Calculated properties

Tl2Au2PuSe4 (C2/m) was studied in r2SCAN+rVV10, where its average partial charge on thallium by Bader partitioning equals 0.57 e, its average partial charge on gold by Bader partitioning equals -0.08 e, its average partial charge on plutonium by Bader partitioning equals 1.75 e and its average partial charge on selenium by Bader partitioning equals -0.69 e.
ordered Rb3As0.5P0.5 (No. 187) was studied in r2SCAN+rVV10, where its Rb 4p orbital occupancy per atom equals 6.0, its barycentre of the filled part of the Rb 4p band referenced to the valence band edge Ev equals -12.38 eV, its As 4s orbital occupancy per atom equals 1.8, its barycentre of the filled part of the As 4s band referenced to the valence band edge Ev equals -8.49 eV, its As 4p orbital occupancy per atom equals 4.8 and its barycentre of the filled part of the As 4p band referenced to the valence band edge Ev equals -0.43 eV.
Within r²SCAN, the calcium silver nitride Ca2AgN (No. 63) is found to have a V/N of 20.2 Å3/atom.
BiAtCl2 (No. 12) was studied in r2SCAN+rVV10, where its in-plane electron effective mass equals 0.44 m_e, its electron density-of-states effective mass equals 0.60 m_e, its Nc at 300 K equals 1.2e+19 cm^-3, its energy distance from the lowest conduction band to the next equals 0.48 eV, its hole effective mass mh* equals 2.2 m_e and its hole mass mh along the layers equals 2.4 m_e.
FeCoPt (P63/mmc) was studied in r²SCAN, where its computed band gap with SOC equals 0.00 eV.
Within r²SCAN, Ca3Cu6Zn2 intermetallic (No. 229) is found to have a principal component of the electric field gradient at the calcium site of 2.15 ×10²¹ V/m², a ηQ(Ca) of 0.00, a magnitude of the Ca quadrupole coupling constant of 2.12 MHz, a highest nuclear quadrupole resonance frequency of calcium of 0.454 MHz, a principal component of the electric field gradient at the copper site of 5.30 ×10²¹ V/m² and a ηQ(Cu) of 0.13.
LaPtAuIn2 intermetallic (No. 129) was studied in r²SCAN, where its orbital-resolved DOS at EF for La 5d (eV⁻¹ per La atom) equals 0.92, its orbital-resolved DOS at EF for La 4f (eV⁻¹ per La atom) equals 0.092, its orbital-resolved DOS at EF for Pt 5d (eV⁻¹ per Pt atom) equals 0.23, its orbital-resolved DOS at EF for Au 5d (eV⁻¹ per Au atom) equals 0.10, its orbital-resolved DOS at EF for In 5s (eV⁻¹ per In atom) equals 0.040 and its orbital-resolved DOS at EF for In 5p (eV⁻¹ per In atom) equals 0.55.
Ni4PtZn3 intermetallic (No. 51) was studied in r²SCAN, where its resistivity–mean free path product along the worst axis equals 15.2 ×10⁻¹⁶ Ω m² and its degree of transport spin polarisation equals 33 %.
Within HSE, Sr2AcNpN4 (P2/m) is found to have a computed energy gap of 1.17 eV.
Within HSE, the strontium yttrium silver selenide SrYAgSe3 (No. 63) is found to have a computed lowest direct bandgap of 2.41 eV and a computed band gap with SOC of 2.09 eV.
Tl2(SH)Br (P21/m) was studied in r2SCAN+rVV10, where its computed min. direct gap (incl. SOC) equals 1.85 eV.
Within r2SCAN+U+rVV10 shifted to the HSE06 gap, NH4VO(PO4)·H2O (P21) is found to have an index of refraction at 589 nm almost perpendicular to the ab-plane of 1.63, a n (E ∥ b, λ = 589 nm) of 1.68 and a RI at 589 nm (vibration direction 8° from a) of 1.79.
YAg6Al4 intermetallic (No. 187) was studied in r²SCAN, where its average partial charge on yttrium by Bader partitioning equals 1.69 e, its average partial charge on silver by Bader partitioning equals -1.02 e and its average partial charge on aluminum by Bader partitioning equals 1.10 e.
Within r²SCAN, Hf4Ge2CN (No. 164) is found to have a reflectance (λ = 450 nm) of 52 %, a reflectance (λ = 550 nm) of 49 %, a reflectance (λ = 633 nm) of 52 % and a reflectance (λ = 650 nm) of 52 %.
EuMg2H6 (P4/mmm) was studied in r²SCAN, where its real part of the relative permittivity at 633 nm equals 4.4 and its ε″(633 nm) equals 1.2.
the manganese gallium chromium selenide Mn2GaCr3Se8 (No. 166) was studied in r²SCAN, where its electron density-of-states effective mass equals 0.28 m_e, its Nc at 300 K equals 3.8e+18 cm^-3, its energy difference from the first conduction band to the next with the same spin equals 0.71 eV, its hole effective mass mh* equals 1.3 m_e, its mdh* equals 2.4 m_e and its effective density of states in the valence band at 300 K equals 9.5e+19 cm^-3.
Within r2SCAN+U, the bismuth manganese palladium oxide Bi2MnPd3O8 (No. 2) is found to have an average partial charge on bismuth by Bader partitioning of 1.93 e, an average partial charge on manganese by Bader partitioning of 1.88 e, an average partial charge on palladium by Bader partitioning of 0.94 e and an average partial charge on oxygen by Bader partitioning of -1.07 e.
CaPtAl4 intermetallic (No. 63) was studied in r²SCAN, where its formation energy equals -0.67 eV per atom.
TiGe2O6 (No. 15) was studied in GW (G0W0@r2SCAN), where its quasiparticle residue at the top of the valence band equals 0.76 and its quasi-particle pole strength at the conduction band bottom equals 0.75.
KRbSiOSeS (No. 2) was studied in r2SCAN+rVV10, where its computed energy gap equals 3.52 eV.
the zinc indium gallium oxide Zn3InGaO6 (No. 8) was studied in r2SCAN shifted to the HSE06 gap, where its computed absorption threshold measured from the band-gap energy equals 0.15 eV, its lowest photon energy with direct absorption coefficient α_dir ≥ 10 μm⁻¹ equals 4.25 eV, its linear absorption coefficient (direct transitions, 589 nm) equals 0.00 per μm and its ideal solar cell efficiency for a 0.5 μm thick absorber with direct absorption only equals 6.1 %.
Within r²SCAN, YMgPt2P2 (P63/mmc) (remark: metallic, and in good metals electrons carry most of the heat) is found to have a B/G of 2.51, a longitudinal acoustic velocity of 4.60 km s⁻¹, a transverse elastic wave velocity vt of 2.35 km s⁻¹, a mean sound velocity vm of 2.63 km s⁻¹, a θD of 301 K and a lower limit of lattice thermal conductivity of 0.77 W m-1 K-1.
HfSbTe (No. 71) was studied in r2SCAN+rVV10, where its Hf 5d orbital occupancy per atom equals 3.1, its centroid of the occupied Hf 5d PDOS (EF = 0) equals -2.65 eV, its Sb 5s orbital occupancy per atom equals 1.6, its centroid of the occupied Sb 5s PDOS (EF = 0) equals -9.56 eV, its Sb 5p orbital occupancy per atom equals 3.4 and its centroid of the occupied Sb 5p PDOS (EF = 0) equals -3.15 eV.
Cu2Ga2Te3S (C2) was studied in r2SCAN+rVV10, where its barycentre of the filled part of the Te 5s band referenced to the valence band edge Ev equals -11.81 eV, its Te 5p orbital occupancy per atom equals 4.4, its barycentre of the filled part of the Te 5p band referenced to the valence band edge Ev equals -3.35 eV, its S 3p orbital occupancy per atom equals 4.7 and its barycentre of the filled part of the S 3p band referenced to the valence band edge Ev equals -4.63 eV.
C8H20N2O9 (C2/c) was studied in r2SCAN+rVV10 shifted to the HSE06 gap, where its static refractive index n(0) equals 1.52, its electronic part of the relative permittivity (εel) equals 2.31, its n(589 nm) equals 1.53, its double refraction at long wavelengths equals 0.169, its birefringence (λ = 589 nm) equals 0.179 and its Abbe number Vd equals 61.
ordered Cs0.5Rb0.5AuHg (No. 164) was studied in r²SCAN, where its dNN(Au–Hg) equals 2.87 Å, its dNN(Rb–Au) equals 3.64 Å and its dNN(Cs–Hg) equals 3.82 Å.
Within r²SCAN, Ac2CN2Se2 (No. 12) is found to have a N 2p orbital occupancy per atom of 3.8, a barycentre of the filled part of the N 2p band referenced to the valence band edge Ev of -3.62 eV, a Se 4p orbital occupancy per atom of 4.5 and a barycentre of the filled part of the Se 4p band referenced to the valence band edge Ev of -1.00 eV.
Ca6Cu2Sn intermetallic (No. 71) was studied in r²SCAN, where its V/N equals 29.4 Å3/atom.
The 119Sn Mössbauer effect in yttrium gold tin sulfide YAuSnS3 (No. 62) was studied in r²SCAN, where its chemical isomer shift of tin relative to SnO2 or CaSnO3 equals 3.40 mm/s, its Sn quadrupole splitting equals -1.00 mm/s, its principal component of the electric field gradient at the tin site equals 11.6 ×10²¹ V/m² and its ηQ(Sn) equals 0.53.
Within r²SCAN, Y2Ag2In3 intermetallic (No. 12) is found to have a principal component of the electric field gradient at the yttrium site of 1.70 ×10²¹ V/m², a ηQ(Y) of 0.09, a principal component of the electric field gradient at the silver site of 3.62 ×10²¹ V/m² and a ηQ(Ag) of 0.93.
Within r²SCAN, Ra2SrRhO6 (Fm-3m) is found to have a dNN(Rh–O) of 1.92 Å, a dNN(Sr–O) of 2.39 Å and a dNN(Ra–O) of 3.06 Å.
Within r²SCAN, the vanadium iridium nitride V3IrN (No. 63) is found to have a resistivity–mean free path product along the worst axis of 30.0 ×10⁻¹⁶ Ω m².